Calculated properties

r2SCAN run on MgZr2Mo (P4/mmm, #123), uniaxial strain ∥ [001]: +2.25% finished: strain averaged over the two transverse directions = -0.547 %
vdW-DF-cx run on USbAsO6, nanosheet, in-plane εxx = εyy = +3% (remark: doubtful) finished: electron affinity (EA) = 4.46 eV
PET-OMat-S (machine-learned potential) run on Cd4Sn3Se2Te5 (R3m) (remark: without LO-TO splitting) finished: highest-frequency Γ mode without LO–TO splitting = 139 cm⁻¹
PBEsol run on baddeleyite-type TiO2 (P21/c), +2% uniaxial strain along [010] finished: hole effective mass (harmonic mean over directions) = 0.975 mₑ, total energy per atom referenced to zero strain = 3.473 meV/atom, uniaxial stress (tension positive) = 6.065 GPa; vs lab value: unstrained TiO2 (anatase, I41/amd): hole mass 0.8 m_e
PBEsol run on ScGe3O6H3 (R3m) finished: enthalpy of formation = -1.39 eV/atom
HISS run on Co3Ag3Cu (Cm, #8) finished: electronic density of states near the Fermi level (within about 0.2 eV) = 0.221 states/eV per atom, spin polarization near EF = -14.74 %, largest single-site spin moment (m_max) = 2.365 μ_B
r2SCAN run on TlCoF6 (R-3) finished: enthalpy of formation = -2.03 eV/atom
PBEsol run on C5H10N2Se2 (C2/c, #15) finished: average electron effective mass = 2.61 mₑ